First-principles data

We ran RPBE//r2SCAN+rVV10 on the reaction O-HfCl3* + H2O → O-HfCl2(OH)* + HCl (co-reactant's ligand exchange; following O-H* + HfCl4 → O-HfCl3* + HCl; the grafted Hf is bonded to one O and two OH of the surface) on hydroxylated hexagonal La2O3(0001), with 10.0 OH per nm² (1.20 nm² cell) (remark: not checked against measurements) and found that its adsorption energy before reaction, E(adsorbed) − E(separated) is -0.39 eV, its E(separated products) − E(separated reactants) is 0.52 eV, its reaction energy from separated reactants to adsorbed products, before desorption is 0.45 eV and its energy cost of desorbing the gaseous product from the surface is 0.07 eV.

When the etch step (*O)2Si(OH)2 + H2O(g) → (*O)Si(OH)3 + *OH (H2O breaking the Si-O back bond) on amorphous SiO2 (4.1 OH/nm²) (reactant-state bonds at one Si centre: r(Si–O) = 1.60/1.63/1.64/1.64 Å, cell area = 1.45 nm²) is calculated with HSE06-D3(BJ)//r2SCAN+rVV10 (remark: not checked against measurements; one patch of a glass that a learned potential made; one site of one small amorphous model; the surface is metastable, as it has a lower form), the E_ads of the reactant prior to reaction (more negative = stronger binding) is -0.55 eV.

When the ligand transfer F* + AlCl3 → Cl* + AlFCl2, which hands Cl to a top Zr atom (originally bonded to 5 F and 3 O) on fluorinated monoclinic ZrO2(-111), with 18.0 F per nm² (1.33 nm² cell) is calculated with HSE06-D3(BJ)//r2SCAN+rVV10 (remark: not checked against measurements; the starting site has a lower form; the surface is metastable, as it has a lower form), the E_ads of the reactant prior to reaction (more negative = stronger binding) is -1.56 eV, the energy of reaction between the separated reactants and the separated products is 0.12 eV, the reaction energy from the separated reactants to the adsorbed products, before desorption is -0.79 eV and the desorption energy of the gaseous reaction product is 0.91 eV.

When the etch step (*Ge)(*GeH)2GeH + HCl(g) → (*Ge)(*GeH)2GeCl + H2(g) (HCl replacing H) on Ge(110) with a monolayer of H (one on each outermost Ge atom) (1.36 nm² surface cell) is calculated with HSE06-D3(BJ)//r2SCAN+rVV10 with a CCSD(T) cluster correction (remark: not checked against measurements), the E_ads = E(surface + reactant) − E(surface) − E(reactant) is -0.14 eV and the net energy change from isolated reactants to isolated products is -0.65 eV.

We ran ωB97M-V//r2SCAN+rVV10 on the reaction GeCl2(g) → GeCl2* (addition to dangling bonds; the Ge atom bridges the two sites) at the two atoms of one dimer (bare Ge and bare Ge) on otherwise Cl-terminated Si(001)-(2×1) (2.36 nm² surface cell) (remark: not checked against measurements; one of the step's bonds has already formed) and found that its adsorption energy before reaction, E(adsorbed) − E(separated) is -0.77 eV.

When the reaction Si2H6(g) + H* → Si2H5* + H2(g) (exchange with a surface group; the molecule's Si atom gives one of its own H atoms to the leaving group, and takes the surface's) at a surface Si atom at a step's edge on H-covered Si(001)-2×1 with unrebonded SB steps (4.73 nm² cell) is calculated with r2SCAN+rVV10 (remark: not checked against measurements), the adsorption energy before reaction, E(adsorbed) − E(separated) is -0.31 eV, the E(separated products) − E(separated reactants) is -0.13 eV, the reaction energy from separated reactants to adsorbed products, before desorption is -0.15 eV and the energy cost of desorbing the gaseous product from the surface is 0.02 eV.

When the ligand transfer F* + BBr3 → Br* + BFBr2, which hands Br to a top Hf atom (originally bonded to 5 F and 3 O) on HfO2(-111) (monoclinic, fluorinated surface, 18.3 F/nm²) (1.31 nm² surface cell) is calculated with r2SCAN+rVV10 (remark: not checked against measurements; the starting site has a lower form; the surface is metastable, as it has a lower form), the E_ads of the reactant prior to reaction (more negative = stronger binding) is -0.46 eV and the ΔE_rxn (separated reactants → separated products, lowest-energy surface configuration found) is -0.22 eV.

We ran ωB97M-V//r2SCAN+rVV10 with a CCSD(T) cluster correction on the reaction SiCl2(g) + H* → SiHCl2* (insertion in a surface bond) at a surface Si atom on H-covered 4H-SiC(11-20) (1.07 nm² cell) (remark: not checked against measurements) and found that its adsorption energy before reaction, E(adsorbed) − E(separated) is -0.48 eV and its E_rxn (product vs. separated reactants) is -1.56 eV.